Simulation summary

Formula  Space group  System  Theory  Result
Ni$_3$Ag$_3$Sn$_2$  P4mm  +1.5% shear strain between [110] and [001]  MACE-MPA-0 (machine-learned potential)  energy relative to the unstrained cell 0.338 meV/atom; shear stress 0.446 GPa
cubic perovskite SrTiO$_3$  -  -3% uniaxial strain along [001]  rigid-ion Morse (force field)  energy relative to the unstrained cell 6.473 meV/atom; uniaxial stress, positive in tension -5.916 GPa
GaBP$_2$  P3m1  +2% biaxial strain in the (0001) plane, other dimensions held  DFT (PBEsol)  energy relative to the unstrained cell 9.993 meV/atom; mean in-plane stress, positive in tension 4.923 GPa
Ca3Ga2O5Cl2  I4/mmm  +1% uniaxial strain along [110]  SevenNet-0+D3(BJ) (machine-learned potential)  energy relative to the unstrained cell 0.809 meV/atom; uniaxial stress, positive in tension 1.856 GPa
TiWO5  Amm2  -1.2% biaxial strain in the (001) plane  PET-OMat-S (machine-learned potential)  energy relative to the unstrained cell 6.356 meV/atom; mean in-plane stress, positive in tension -6.425 GPa
antifluorite Mg$_2$C  -  -1.2% uniaxial strain along [001]  r2SCAN+D4  energy relative to the unstrained cell 1.867 meV/atom; uniaxial stress, positive in tension -3.779 GPa
α-quartz GeO2  P3121  +1.5% uniaxial strain along [11-20]  MACE-MPA-0 (machine-learned potential)  energy relative to the unstrained cell 0.510 meV/atom; uniaxial stress, positive in tension 0.764 GPa
BaCuGaP$_2$  I-4m2  -1% uniaxial strain along [100]  SevenNet-0 (machine-learned potential)  energy relative to the unstrained cell 0.482 meV/atom; uniaxial stress, positive in tension -0.749 GPa
HfZr  P-6m2  -1.5% biaxial strain in the (0001) plane  PET-OMAD-S (machine-learned potential)  energy relative to the unstrained cell 4.803 meV/atom; mean in-plane stress, positive in tension -2.333 GPa
B2 WMo  Pm-3m  -0.75% biaxial strain in the (001) plane  EAM (force field)  energy relative to the unstrained cell 2.994 meV/atom; mean in-plane stress, positive in tension -4.031 GPa
TiPO$_4$  Cmcm  +1% biaxial strain in the (010) plane  DFT (PBEsol)  energy relative to the unstrained cell 1.499 meV/atom; mean in-plane stress, positive in tension 2.522 GPa
Ba$_2$ZrSnO$_6$  P4/mmm  -3% uniaxial strain along [001], other dimensions held  rigid-ion Morse (force field)  energy relative to the unstrained cell 14.38 meV/atom; uniaxial stress, positive in tension -11.28 GPa
HfZr$_3$O$_8$  P-4m2  +3% biaxial strain in the (001) plane, other dimensions held  DFT (PBE)  energy relative to the unstrained cell 32.76 meV/atom; mean in-plane stress, positive in tension 14.80 GPa
MgZnCl4  C2/m  +1.2% biaxial strain in the (100) plane  PBE+D3(BJ)  energy relative to the unstrained cell 1.476 meV/atom; mean in-plane stress, positive in tension 1.058 GPa
Ba$_2$ZrTiO$_6$  P4/mmm  +2.4% uniaxial strain along [001], other dimensions held  MACE-MPA-0 (machine-learned potential)  energy relative to the unstrained cell 6.743 meV/atom; uniaxial stress, positive in tension 6.028 GPa
Co$_3$Pd  P-3m1  -3% uniaxial strain along [0001]  MEAM (force field)  energy relative to the unstrained cell 9.962 meV/atom; uniaxial stress, positive in tension -8.713 GPa
Ge$_2$Si$_3$  R3m  +2.4% shear strain between [11-20] and [0001]  Tersoff (force field)  energy relative to the unstrained cell 1.885 meV/atom; shear stress 1.198 GPa
MnFe2CoNi8  Pmm2  +1.6% biaxial strain in the (010) plane, other dimensions held  PET-OMat-S (machine-learned potential)  energy relative to the unstrained cell 6.710 meV/atom; mean in-plane stress, positive in tension 5.879 GPa
TaW$_3$Ag  Cm  -2% uniaxial strain along [001]  DFT (PBEsol)  energy relative to the unstrained cell 7.980 meV/atom; uniaxial stress, positive in tension -7.926 GPa
Bi$_2$Se$_3$O$_{10}$  C2/c  -1.2% biaxial strain in the (001) plane  PET-MAD-S 1.6 (machine-learned potential)  energy relative to the unstrained cell 0.932 meV/atom; mean in-plane stress, positive in tension -0.849 GPa
GaAl$_3$N$_4$  R-3m  +1.5% biaxial strain in the (11-20) plane, other dimensions held  MACE-MPA-0 (machine-learned potential)  energy relative to the unstrained cell 6.950 meV/atom; mean in-plane stress, positive in tension 8.267 GPa
Hg4S3Te  I-42m  +2.4% biaxial strain in the (001) plane, other dimensions held  DFT (PBEsol)  energy relative to the unstrained cell 10.23 meV/atom; mean in-plane stress, positive in tension 2.406 GPa
Ge$_3$SiO$_8$  R-3  -3% biaxial strain in the (10-10) plane  DFT (PBEsol)  energy relative to the unstrained cell 29.72 meV/atom; mean in-plane stress, positive in tension -19.80 GPa
Zn$_2$SSe  P3m1  +4.5% uniaxial strain along [11-20], other dimensions held  Stillinger-Weber (force field)  energy relative to the unstrained cell 15.76 meV/atom; uniaxial stress, positive in tension 5.265 GPa
Cd$_3$Zn$_3$Se$_2$Te$_4$  P3m1  +1% uniaxial strain along [1-100]  Stillinger-Weber (force field)  energy relative to the unstrained cell 0.546 meV/atom; uniaxial stress, positive in tension 0.610 GPa
ilmenite NiTiO3  R-3  +1.2% biaxial strain in the (0001) plane  rigid-ion Morse (force field)  energy relative to the unstrained cell 3.792 meV/atom; mean in-plane stress, positive in tension 4.802 GPa
CsYCdSe$_3$  Cmcm  +1% biaxial strain in the (010) plane  PET-OMAD-S (machine-learned potential)  energy relative to the unstrained cell 1.300 meV/atom; mean in-plane stress, positive in tension 0.671 GPa
Hf$_2$TiSnS$_8$  -  ultrathin sheet, +1.5% uniaxial strain in its plane, at right angles to a shortest lattice vector, other dimensions held  PET-OMat-S+D3(BJ) (machine-learned potential)  energy relative to the unstrained cell 1.855 meV/atom; uniaxial stress, positive in tension 1.047 N/m
monoclinic TiO  -  -1% biaxial strain in the (001) plane  SevenNet-l3i5 (machine-learned potential)  energy relative to the unstrained cell 1.816 meV/atom; mean in-plane stress, positive in tension -2.679 GPa
CuPt-ordered Ga2AsSb  R3m  +1.5% uniaxial strain along [0001]  MACE-MPA-0 (machine-learned potential)  energy relative to the unstrained cell 1.674 meV/atom; uniaxial stress, positive in tension 1.328 GPa
TaWS$_2$Se$_2$  -  ultrathin sheet, +1.5% biaxial strain in its plane  SevenNet-0 (machine-learned potential)  energy relative to the unstrained cell 5.410 meV/atom; mean in-plane stress, positive in tension 1.742 N/m
Fe$_3$NiB$_4$  Imm2  -2% uniaxial strain along [001]  MACE-MPA-0 (machine-learned potential)  energy relative to the unstrained cell 3.489 meV/atom; uniaxial stress, positive in tension -7.118 GPa